Formula  Space group  Theory  Result
CoH6K2Li  Fm-3m  r2SCAN  theoretical density 2.24 g/cm3; atomization energy per atom 2.50 eV/atom
OsPTi  P-62m  PBEsol  theoretical density 10.92 g/cm3; electronic density of states at the Fermi level N(E_F) 0.83 per eV per atom
Pb2GeCl6  P31m  r2SCAN+rVV10  theoretical density 5.14 g/cm3; atomization energy per atom 3.28 eV/atom
Mg3Br4Cl2  Imma  r2SCAN+rVV10  theoretical density 3.42 g/cm3; energy above the convex hull of competing phases 7 meV per atom; atomization energy per atom 3.42 eV/atom
BaN6W3  P6_3/m  r2SCAN  theoretical density 8.26 g/cm3; atomization energy per atom 5.99 eV/atom; electronic density of states at the Fermi level N(E_F) 0.371 per eV per atom
ILa2Mn2  P4/mbm  PBE  theoretical density 6.53 g/cm3; energy above the convex hull of competing phases 490 meV per atom; atomization energy per atom 3.46 eV/atom; electronic density of states at the Fermi level N(E_F) 1.17 per eV per atom
LaGdO3  P3m1  r2SCAN+rVV10  theoretical density 7.55 g/cm3; energy above the convex hull of competing phases 22 meV per atom; atomization energy per atom 7.15 eV/atom
B6Nb2W  P6/mmm  r2SCAN  theoretical density 8.86 g/cm3; atomization energy per atom 6.97 eV/atom; electronic density of states at the Fermi level N(E_F) 0.33 per eV per atom